| formula | symmetry | case | functional | remark | E$_f$ [eV] |
|---|---|---|---|---|---|
| Ga$_2$InN$_3$ | P6$_3$mc, #186 | neutral In monovacancy (VIn), 36-atom supercell, referenced to the pure elements | MACE-MPA-0+D3(BJ) (machine-learned potential) | - | 5.29 |
| ScGe2SbTe5 | P3m1 | neutral Te vacancy (next to 3 Sb), 36-atom cell, from the pure elements | rev-vdW-DF2 | doubtful | 1.70 |
| chalcopyrite As$_2$MgSn | - | neutral As monovacancy (VAs), 32-atom supercell, referenced to the pure elements | DFT (PBEsol) | doubtful | 1.67 |
| HfPtS$_2$Se$_2$ | Pm, #6 | neutral Pt on the S site (PtS) (next to 1 Hf and 2 Pt), 24-atom supercell, referenced to the pure elements | DFT-LDA | doubtful: it includes the strain energy of another functional's geometry | 2.07 |